DFT results

1. CaCdO2 (space group P4/mmm): GGA-PBEsol CaO–CdO mixing energy (Fm-3m endmembers as reference) -17.52 meV atom⁻¹